Computed values

## Bi4O7 [P-1], electrons
r2SCAN + SOC results
Seebeck coefficient at 300 K (doping 1e+18 per cm³): -540 μV/K
Seebeck coefficient at 300 K (doping 1e+19 per cm³): -343 μV/K
Seebeck coefficient at 300 K (doping 1e+20 per cm³): -156 μV/K
Seebeck coefficient at 300 K (doping 1e+21 per cm³): -36 μV/K

## BaHfV2O8 [P-3m1], electrons
HSE06 + SOC results
Seebeck coefficient at 300 K (doping 1e+18 per cm³): -547 μV/K
Seebeck coefficient at 300 K (doping 1e+19 per cm³): -352 μV/K
Seebeck coefficient at 300 K (doping 1e+20 per cm³): -178 μV/K
Seebeck coefficient at 300 K (doping 1e+21 per cm³): -70 μV/K

## Hg$_{2}$CdTe$_{2}$S [Cmc2$_{1}$], p-type transport
HSE06 + SOC results
Seebeck coefficient at 300 K (doping 1e+18 per cm³): 459 μV/K
Seebeck coefficient at 300 K (doping 1e+19 per cm³): 274 μV/K
Seebeck coefficient at 300 K (doping 1e+20 per cm³): 125 μV/K
Seebeck coefficient at 300 K (doping 1e+21 per cm³): 34 μV/K

## CsAl(SO$_{4}$)$_{2}$ [P$\bar{3}$m1], p-type transport
HSE06 + SOC results
Seebeck coefficient at 300 K (doping 1e+18 per cm³): 798 μV/K
Seebeck coefficient at 300 K (doping 1e+19 per cm³): 600 μV/K
Seebeck coefficient at 300 K (doping 1e+20 per cm³): 402 μV/K
Seebeck coefficient at 300 K (doping 1e+21 per cm³): 207 μV/K

## Mg$_{2}$Ga$_{2}$Se$_{2}$S$_{3}$ [P$\bar{3}$m1], n-type conduction
r2SCAN + SOC results
Seebeck coefficient at 300 K (doping 1e+18 per cm³): -296 μV/K
Seebeck coefficient at 300 K (doping 1e+19 per cm³): -126 μV/K
Seebeck coefficient at 300 K (doping 1e+20 per cm³): -67 μV/K

## NaCdAs [Pnma], holes
HSE06 + SOC results
Seebeck coefficient at 300 K (doping 1e+18 per cm³): 372 μV/K
Seebeck coefficient at 300 K (doping 1e+19 per cm³): 245 μV/K
Seebeck coefficient at 300 K (doping 1e+20 per cm³): 117 μV/K
Seebeck coefficient at 300 K (doping 1e+21 per cm³): 40 μV/K

## Zn$_{4}$P$_{6}$N$_{12}$S [I$\bar{4}$3m], n-type conduction
r2SCAN + SOC results
Seebeck coefficient at 300 K (doping 1e+18 per cm³): -467 μV/K
Seebeck coefficient at 300 K (doping 1e+19 per cm³): -273 μV/K
Seebeck coefficient at 300 K (doping 1e+20 per cm³): -106 μV/K
Seebeck coefficient at 300 K (doping 1e+21 per cm³): -53 μV/K

## AsSeS [P2$_{1}$], p-type transport
r2SCAN + SOC results
remark: The undoped crystal's own electrons and holes change the coefficient by 10 μV/K or more up to 10¹⁸ per cm³ at 900 K, and the second set's often at heavier doping and lower temperature too. Those values hang on the gap, and on giving electrons and holes the same relaxation time. r2SCAN usually makes a gap too narrow. HSE06 gives these bands a gap of 1.90 eV
Seebeck coefficient at 300 K (doping 1e+18 per cm³): 536 μV/K
Seebeck coefficient at 300 K (doping 1e+19 per cm³): 342 μV/K
Seebeck coefficient at 300 K (doping 1e+20 per cm³): 178 μV/K
Seebeck coefficient at 300 K (doping 1e+21 per cm³): 60 μV/K

## Ba$_{4}$VN$_{4}$ [P$\bar{1}$], p-type transport
HSE06 + SOC results
Seebeck coefficient at 300 K (doping 1e+18 per cm³): 560 μV/K
Seebeck coefficient at 300 K (doping 1e+19 per cm³): 368 μV/K
Seebeck coefficient at 300 K (doping 1e+20 per cm³): 181 μV/K
Seebeck coefficient at 300 K (doping 1e+21 per cm³): 34 μV/K

## Al$_{2}$HfO$_{5}$ [Cmcm], n-type conduction
r2SCAN + SOC results
Seebeck coefficient at 300 K (doping 1e+18 per cm³): -632 μV/K
Seebeck coefficient at 300 K (doping 1e+19 per cm³): -435 μV/K
Seebeck coefficient at 300 K (doping 1e+20 per cm³): -242 μV/K
Seebeck coefficient at 300 K (doping 1e+21 per cm³): -72 μV/K

## SrGa$_{2}$Sb$_{2}$O$_{7}$ [R32], p-type transport
r2SCAN + SOC results
Seebeck coefficient at 300 K (doping 1e+18 per cm³): 660 μV/K
Seebeck coefficient at 300 K (doping 1e+19 per cm³): 463 μV/K
Seebeck coefficient at 300 K (doping 1e+20 per cm³): 282 μV/K
Seebeck coefficient at 300 K (doping 1e+21 per cm³): 146 μV/K

## rutile SnO2 [P42/mnm], holes
HSE06 + SOC results
Seebeck coefficient at 300 K (doping 1e+18 per cm³): 538 μV/K
Seebeck coefficient at 300 K (doping 1e+19 per cm³): 342 μV/K
Seebeck coefficient at 300 K (doping 1e+20 per cm³): 162 μV/K
Seebeck coefficient at 300 K (doping 1e+21 per cm³): 52 μV/K

## Cd4Te3Se [P-43m], electrons
HSE06 + SOC results
Seebeck coefficient at 300 K (doping 1e+18 per cm³): -206 μV/K
Seebeck coefficient at 300 K (doping 1e+19 per cm³): -68 μV/K

## Rb$_{3}$Er(PO$_{4}$)$_{2}$ [P$\bar{3}$m1], n-type conduction
r2SCAN + SOC results
Seebeck coefficient at 300 K (doping 1e+18 per cm³): -393 μV/K
Seebeck coefficient at 300 K (doping 1e+19 per cm³): -203 μV/K
Seebeck coefficient at 300 K (doping 1e+20 per cm³): -63 μV/K

## Ba$_{3}$HfTi$_{2}$O$_{9}$ [P$\bar{3}$m1], p-type transport
HSE06 + SOC results
Seebeck coefficient at 300 K (doping 1e+18 per cm³): 740 μV/K
Seebeck coefficient at 300 K (doping 1e+19 per cm³): 541 μV/K
Seebeck coefficient at 300 K (doping 1e+20 per cm³): 345 μV/K
Seebeck coefficient at 300 K (doping 1e+21 per cm³): 161 μV/K

## TbMoO4Cl [C2/m], electrons
r2SCAN + SOC results
Seebeck coefficient at 300 K (doping 1e+18 per cm³): -543 μV/K
Seebeck coefficient at 300 K (doping 1e+19 per cm³): -346 μV/K
Seebeck coefficient at 300 K (doping 1e+20 per cm³): -162 μV/K
Seebeck coefficient at 300 K (doping 1e+21 per cm³): -41 μV/K